Ag16SiGe [No. 12] | GGA-PBEsol | arithmetic mean of the Voigt and Reuss shear moduli: 25.33 GPa | Hill Young's modulus EH: 70.90 GPa | Γ-point frequency of the computational cell's topmost phonon branch: 180.9 1/cm | mixing enthalpy with respect to I4/mmm Ag8Ge and I4/mmm Ag8Si: 0.271 meV atom⁻¹ | VRH Poisson's ratio: 0.400 | polycrystalline longitudinal sound velocity: 3.856 km/s
MnGeO3 [No. 63], neutral germanium vacancy, 30-atom supercell, referenced to the pure elements | TPSS (remark: not the ground state; doubtful: it includes the strain energy of another functional's geometry) | formation energy E_f: 1.85 eV
CsKCdPbO4 [No. 10] | r²SCAN+D3(BJ) (remark: doubtful: it includes the strain energy of another functional's geometry) | heat of formation: -1.32 eV atom⁻¹
AlB2-type YB2, indium-for-yttrium substitution, 1 of 8 replaced | r²SCAN+SOC | electronic DOS in a window of about ±0.4 eV centered on the Fermi energy: 0.289 states/eV per atom
ZrS2 [No. 12], neutral sulfur vacancy (site 2 of 3), 36-atom supercell | r²SCAN-L (remark: doubtful: the moment doesn't fit the electron count, so bands are partly filled on this k-mesh) | total spin magnetic moment of the cell: 1 Bohr magnetons | largest atomic spin magnetic moment: 0.193 Bohr magnetons
Ti2NbMo3N6 [No. 146], arsenic-for-nitrogen substitution (site 1 of 2), 1 of 24 replaced | PET-OMat-S (machine-learned potential) | energy of substitution: 4.24 eV
La3Pd6Zn2Al, (10-10)-cut slab, around 10 Å in thickness, indices relative to the ordered structure's axes, outermost La exchanged for Ce | GGA-PBEsol | net spin moment: 0.08 μB/atom
FeNi2 [No. 139], (110) surface, 5.2 Å thick film | WC | WF: 4.62 eV
TaN [No. 109] | HSE | heat of formation: -1.25 eV atom⁻¹; vs observed: TaN (phase not stated): formation enthalpy -58.2 kcal/mol (298 K)
TaSi2 [No. 153], gold-for-silicon substitution, 1 of 18 replaced | mBEEF | electronic DOS in a window of about ±0.4 eV centered on the Fermi energy: 0.274 states/eV per atom
Ca2Sn3O8 [No. 12], gallium-for-tin substitution (site 1 of 2), 1 of 6 replaced | HSE | theoretical largest energy gap near the Fermi level: 3.425 eV | theoretical HOMO-LUMO energy gap ΔEHL: 0.420 eV | total spin magnetic moment of the cell: 1 Bohr magnetons | largest atomic spin magnetic moment: 0.234 Bohr magnetons
RbTlIn2I4 [No. 10] | r²SCAN | arithmetic mean of the Voigt and Reuss shear moduli: 5.69 GPa | Hill Young's modulus EH: 15.10 GPa | VRH Poisson's ratio: 0.327 | polycrystalline longitudinal sound velocity: 2.160 km/s | isotropic aggregate VS: 1.096 km/s | θD from elastic constants: 102.8 K
Hf3ZnO [No. 63], (110) surface, 9.6 Å thick film | MACE-MPA-0 (machine-learned potential) | surface energy σ: 1.85 J m⁻²
Sr3Pd3Si [No. 2] | r²SCAN | electronic DOS in a window of about ±0.4 eV centered on the Fermi energy: 0.434 states/eV per atom
GeSeTe [No. 25], 2D sheet, 1 ML | r²SCAN+D3(BJ) | mean nearest-neighbour (NN) spacing: 2.461 Å | thickness excluding van der Waals radii: 3.174 Å | a: 3.756 Å | lattice constant b: 3.931 Å
TaW2S4Se2 [No. 8] | r²SCAN+D3(BJ) | electronic DOS in a window of about ±0.2 eV centered on the Fermi energy: 0.315 states/eV per atom
TiVInC [No. 186] | BEEF-vdW (remark: doubtful: it includes the strain energy of another functional's geometry) | heat of formation: -0.50 eV atom⁻¹
Pt, substitutional bismuth, 1 of 27 replaced | rev-vdW-DF2 | electronic DOS in a window of about ±0.4 eV centered on the Fermi energy: 1.402 states/eV per atom
TiAl3 [I4/mmm], Fe substituting for Al (site 2 of 5), 4.17% Fe | HSE | electronic DOS in a window of about ±0.4 eV centered on the Fermi energy: 0.289 states/eV per atom | spin polarization near EF: 16.57 % | total spin magnetic moment of the cell: 1.611 Bohr magnetons | largest atomic spin magnetic moment: 3.274 Bohr magnetons
Hf2RuRh [No. 225] | GGA-PBEsol | electronic DOS in a window of about ±0.2 eV centered on the Fermi energy: 0.741 states/eV per atom | average electron speed at the Fermi level: 4.104 10⁵ m/s
Zn2PbMnO6 [No. 146] | GGA-PBEsol | largest atomic spin magnetic moment: 2.673 Bohr magnetons | magneto-crystalline anisotropy energy per atom (positive values indicate an easy axis): 0.002 meV atom⁻¹ | volumetric magnetocrystalline anisotropy Kmc (positive for easy axis, negative for easy plane): 0.022 MJ/m³ | orbital part of the moment on the most strongly magnetic element: -0.026 Bohr magnetons
GaAlSb2 [C222], neutral Sb vacancy (site 1 of 2), 24-atom cell, from the pure elements | LDA (remark: doubtful: it includes the strain energy of another functional's geometry) | formation energy E_f: 3.28 eV
La2MnPd3Sb4 [No. 21] | PBEsol+DMFT (remark: not the ground state) | long-time d-shell moment in the paramagnet (maximum over sites): 3.510 Bohr magnetons | largest equal-time local magnetic moment of any d shell: 3.646 Bohr magnetons
LaRh2P2 [No. 154], neutral interstitial rhodium, 30-atom supercell, referenced to the pure elements | HSE (remark: doubtful: it includes the strain energy of another functional's geometry) | formation energy E_f: -0.14 eV